DFT results

| Crystal | Symmetry | System | Theory | Calculated band gap [eV] |
|---|---|---|---|---|
| RbAuTe | P63/mmc | (11-20) surface, 9.4 Å film | WC | 1.7 |
| Pd2Au8Ag | C2/m | (110) surface, 7.8 Å film | HSE06 hybrid DFT | 0.0 |